[r²SCAN+U] Nb9MoO25 (space group C2), (001) surface, ending in half a plane of O over half a plane of O and Mo and, on the other side, ending in half a plane of O over Nb, O, half a plane of O and Nb: mean surface excess energy per unit area = 1.06 J/m^2, azimuthally averaged mean surface stress (tensile > 0) = 2.0 N/m
[r2SCAN] Cu2InSeS2 (space group Cc), (010) surface, ending in CuS over CuS and, on the other side, ending in InSe over CuS: mean surface excess energy per unit area = 0.50 J/m^2, azimuthally averaged mean surface stress (tensile > 0) = -0.1 N/m
[r2SCAN] AuCoNSr2(100) slab (space group P4/mmm), terminated by SrCoN over SrAu and, on the other side, terminated by SrAu over SrCoN: mean surface excess energy per unit area = 0.74 J/m^2, azimuthally averaged mean surface stress (tensile > 0) = 0.7 N/m
[r2SCAN] AuNi3Si6(10-11) slab (space group R-3m), terminated by Si over Si, Ni and Au and, on the other side, terminated by Si over Ni and Si: mean surface excess energy per unit area = 1.61 J/m^2, azimuthally averaged mean surface stress (tensile > 0) = 1.4 N/m
[r2SCAN] TaNb3Ru4 (space group P4/mmm), (001) surface, ending in half a plane of Ru over Nb and, on the other side, ending in half a plane of Ru over Nb, Ru and Ta: mean surface excess energy per unit area = 2.61 J/m^2, azimuthally averaged mean surface stress (tensile > 0) = 1.1 N/m
[r2SCAN] Au2Dy2In(110) slab (space group P4/mbm), terminated by Dy over 2 In and, on the other side, terminated by Au over Dy2Au2: mean surface excess energy per unit area = 1.29 J/m^2, azimuthally averaged mean surface stress (tensile > 0) = 1.5 N/m
[r2SCAN] CMnY2Zn(001) slab (space group P4/mmm), terminated by Y2C over MnZn and, on the other side, terminated by MnZn over Y2C: mean surface excess energy per unit area = 1.60 J/m^2, azimuthally averaged mean surface stress (tensile > 0) = 1.3 N/m
[r2SCAN] MgSe3Zn2(101) slab (space group Cc), terminated by MgSe3Zn2 over MgSe3Zn2: mean surface excess energy per unit area = 0.46 J/m^2, azimuthally averaged mean surface stress (tensile > 0) = 0.2 N/m
[r2SCAN] In3Mg(100) slab (space group Pm-3m), terminated by MgIn over 2 In and, on the other side, terminated by 2 In over MgIn: mean surface excess energy per unit area = 0.50 J/m^2, azimuthally averaged mean surface stress (tensile > 0) = 1.5 N/m
[r2SCAN] Al2As2Cs2O7(110) slab (space group Imm2), terminated by half a layer of CsO2 over As: mean surface excess energy per unit area = 0.91 J/m^2, energy of occupied surface states above the valence band maximum = 1.12 eV, azimuthally averaged mean surface stress (tensile > 0) = 0.2 N/m
[r2SCAN] CuRuF7 (space group Imma), (101) surface, ending in 2 F over 2 F and 2 F and, on the other side, ending in F over Cu: mean surface excess energy per unit area = 0.33 J/m^2, energy of occupied surface states above the valence band maximum = 0.15 eV, bulk CBM minus lowest unoccupied surface-state energy = 0.30 eV, azimuthally averaged mean surface stress (tensile > 0) = 0.3 N/m
[r2SCAN] Ca3AuAl3Si2 (space group P-62m), (0001) surface, ending in Al3Si2 over Ca3Au and, on the other side, ending in Ca3Au over Al3Si2: mean surface excess energy per unit area = 1.47 J/m^2, azimuthally averaged mean surface stress (tensile > 0) = 1.0 N/m
[r2SCAN] Co7Ga(110) slab (space group Fm-3m), terminated by 4 Co over Co3Ga and, on the other side, terminated by Co3Ga over 4 Co: mean surface excess energy per unit area = 2.39 J/m^2, azimuthally averaged mean surface stress (tensile > 0) = 1.5 N/m
[r²SCAN+U] O6Si2W(100) slab (space group C2/c), terminated by 2 O over Si and, on the other side, terminated by O over W: mean surface excess energy per unit area = 0.80 J/m^2, energy of occupied surface states above the valence band maximum = 0.27 eV, bulk CBM minus lowest unoccupied surface-state energy = 0.12 eV, azimuthally averaged mean surface stress (tensile > 0) = 2.9 N/m
[r2SCAN] MnIr3Al4 (space group Pmmm), (010) surface, ending in Ir2Al2 over MnIrAl2 and, on the other side, ending in MnIrAl2 over Ir2Al2: mean surface excess energy per unit area = 1.67 J/m^2, azimuthally averaged mean surface stress (tensile > 0) = 3.4 N/m
[r2SCAN] Zn2ScSbO6 (space group R3), (10-17) surface, ending in O (out of ScO) over Zn and O and, on the other side, ending in O over Sc (out of ScO) and O: mean surface excess energy per unit area = 1.47 J/m^2, azimuthally averaged mean surface stress (tensile > 0) = 0.2 N/m
[r²SCAN+rVV10] As4In2SnZn(110) slab (space group I-42m), terminated by ZnSnAs2 over As and, on the other side, terminated by As over 2 In: mean surface excess energy per unit area = 0.74 J/m^2, azimuthally averaged mean surface stress (tensile > 0) = 0.6 N/m
[r2SCAN] Sc6SeS5 (space group C2/m), (010) surface, ending in Sc2SeS over Sc2S2 and, on the other side, ending in Sc2S2 over Sc2S2: mean surface excess energy per unit area = 1.00 J/m^2, azimuthally averaged mean surface stress (tensile > 0) = 1.3 N/m
[r2SCAN] Nb4Ti(001) slab (space group Fmmm), terminated by Ti over Nb and, on the other side, terminated by Nb over Nb, Nb and Nb: mean surface excess energy per unit area = 2.07 J/m^2, azimuthally averaged mean surface stress (tensile > 0) = 0.9 N/m
[r2SCAN] InMgSc6(101) slab (space group P4/mmm), terminated by ScMg over 2 Sc and, on the other side, terminated by 2 Sc over ScIn: mean surface excess energy per unit area = 1.36 J/m^2, azimuthally averaged mean surface stress (tensile > 0) = 1.0 N/m
[r2SCAN] ZrVGe (space group I4/mmm), (101) surface, ending in Zr over Ge and, on the other side, ending in V over Zr: mean surface excess energy per unit area = 2.49 J/m^2, azimuthally averaged mean surface stress (tensile > 0) = 1.1 N/m
[r2SCAN] Ge2Ir3La(11-21) slab (space group P6/mmm), terminated by Ir over LaIr2Ge2 and, on the other side, terminated by LaIr2Ge2 over Ir: mean surface excess energy per unit area = 1.44 J/m^2, azimuthally averaged mean surface stress (tensile > 0) = 2.5 N/m
[r2SCAN] Ag2F7Zn2(100) slab (space group Fd-3m), terminated by 2 F (out of 5 F) over F and, on the other side, terminated by 3 F (out of 5 F) over F: mean surface excess energy per unit area = 0.69 J/m^2, azimuthally averaged mean surface stress (tensile > 0) = 0.9 N/m
[r2SCAN] B4Ir4La(100) slab (space group P4_2/n), terminated by Ir over IrB and, on the other side, terminated by La over Ir: mean surface excess energy per unit area = 1.87 J/m^2, azimuthally averaged mean surface stress (tensile > 0) = -0.6 N/m